First-principles data

Ti2TaAg3Al6 in I4mm, neutral Ta-on-Ag antisite (next to 6 Ag, 2 Al and 4 Ti), 48-atom cell, from the pure elements by DFT-PBEsol -> E_form 0.8 eV
Zr2AuAg in I4/mmm, (100) surface, 10.6 Å film by WC -> DOS within ~0.2 eV of E_F 1.301 states/eV per atom
IrNi5 in No. 8, (0 1 0) face, 5.1-Å-thick slab by DFT-PBEsol -> work function φ 4.8 eV
CuMnGaS3 in P1 by DFT-PBEsol -> average volume per atom 19 Å^3/atom
LaY2Fe4Ni5 in No. 5 by BEEF-vdW (remark: doubtful: the average over energy may be far from the value at the Fermi level itself, and can even change the other way) -> DOS within ~0.4 eV of E_F 0.995 states/eV per atom
Mg3ScNi4 in No. 123, (1 1 0) face, 10.9-Å-thick slab by GAM (remark: doubtful: it includes the strain energy of another functional's geometry) -> surface energy γ 1.5 J/m^2
Mo4S7Te in No. 8 by DD-PBE0 -> calculated largest eigenvalue gap in the neighborhood of the Fermi level 0.975 eV, calculated HOMO-LUMO gap 0.975 eV
Al7N2As5 in Cm by DFT-r2SCAN -> cell parameter a 6.409 Å, b 26.53 Å, c 3.739 Å
W2CoNi in C2/m, (010) surface, 6.9 Å film by DFT-PBEsol (remark: doubtful) -> mean NN distance 2.457 Å, slab thickness between the outermost nuclei 5.343 Å, minimum nearest-neighbour distance 2.387 Å
Cd3HgO4 in No. 47 by rev-vdW-DF2 -> reflectivity at 589 nm 26.11 %, RI at 589 nm 2.815, optical constant k at λ = 589 nm 0.828, RI at 193 nm 1.584, optical constant k at λ = 193 nm 1.294
Pt2Pd4In in No. 12 by PET-MAD-S 1.6 (machine-learned potential) -> E_form -0.3 eV/atom
CuHg2BS4 in No. 82, Zn_{Hg} defect (site 1 of 2), 1 out of 8 by DFT-r2SCAN -> energy of substitution -1.5 eV
silver cadmium iodide (Ag2CdI4) in No. 121, (1 0 1) face, 5.7-Å-thick slab by DFT (LDA) -> E_vac − E_VBM 6.2 eV
ZnBi2F12 in No. 2, isolated sheet, N = 2 layers by DFT (LDA) -> E_vac − E_VBM 10.9 eV
Co3NiO8 in No. 166 by DFT-r2SCAN (remark: doubtful: the cell's symmetry or starting geometry may have kept it from a lower structure) -> DOS within ~0.4 eV of E_F 0.552 states/eV per atom, near-E_F spin polarization -79.12 %, largest atomic spin magnetic moment 0.730 μB
Cu2HgSnS3Se in No. 8 by DFT-HSE06 -> calculated largest eigenvalue gap in the neighborhood of the Fermi level 0.724 eV, calculated HOMO-LUMO gap 0.724 eV
ZrIn2Ga in No. 139, (1 0 0) face, 6.1-Å-thick slab by DFT-PBEsol -> DOS within ~0.2 eV of E_F 0.725 states/eV per atom
In3SbS6 in No. 11, (0 1 0) face, 7.7-Å-thick slab by DFT-PBEsol -> electron affinity χ 4.3 eV
α-Y2NCl3, V_{Cl}⁰ defect (8-fold site), 24-atom simulation cell by r²SCAN+rVV10 (remark: doubtful) -> total magnetization of the cell 0.111 μB, largest atomic spin magnetic moment 0.005 μB
Hf2NiC in No. 63, (1 1 0) face, 16.4-Å-thick slab by mBEEF -> work function φ 3.4 eV
Ag2HgSnS4 in No. 31 by MS-PBEl (remark: doubtful: it includes the strain energy of another functional's geometry) -> E_form -0.2 eV/atom
Mo2CSi in No. 187, (11-20) face, 8.9-Å-thick slab by DFT-PBEsol -> work function φ 4.3 eV
Au2AsPO8 in No. 81 by MACE-MPA-0 (machine-learned potential) -> average volume per atom 14 Å^3/atom
Sn2GeSi in No. 164 by DFT-r2SCAN -> DOS within ~0.4 eV of E_F 0.212 states/eV per atom
HfZr3C2N2 in No. 25, Mo_{Zr} defect (site 3 of 3), 1 out of 12 by DFT-r2SCAN -> cell parameter a 3.270 Å, b 4.592 Å, c 6.550 Å, mean dopant–neighbour distance over the 6 closest atoms 2.316 Å, atomic volume change ΔΩ/Ω_0 -1.170 %
TaNbNi in No. 69 by DFT-PBEsol -> K_0 221 GPa
MgO in Ibam, F substituting for O (site 1 of 3), 1 in 24 by SevenNet-0 (machine-learned potential) -> energy of substitution -0.1 eV
KPO2H2 in No. 15 by DFT (LDA) -> calculated largest eigenvalue gap in the neighborhood of the Fermi level 4.777 eV, calculated HOMO-LUMO gap 4.777 eV
InGe in No. 123 by DFT-r2SCAN (remark: doubtful: the k-mesh, or the interpolation on it, may be too coarse) -> mixing energy relative to In and Ge in the I4/mmm structure 19.93 meV atom⁻¹
BeHgZn2S4 in No. 160, Cd_{Zn} defect (site 2 of 2), 1 out of 8 by DFT-r2SCAN -> cell parameter a 3.807 Å, c 38.32 Å, mean dopant–neighbour distance over the 4 closest atoms 2.492 Å, atomic volume change ΔΩ/Ω_0 1.811 %
Pd4CuIn in No. 12, (1 0 0) face, 12.5-Å-thick slab by DFT-PBEsol -> DOS within ~0.2 eV of E_F 0.577 states/eV per atom
Cd2HgO3 in No. 166 by DFT (LDA) (remark: doubtful: it includes the strain energy of another functional's geometry) -> E_form -1.0 eV/atom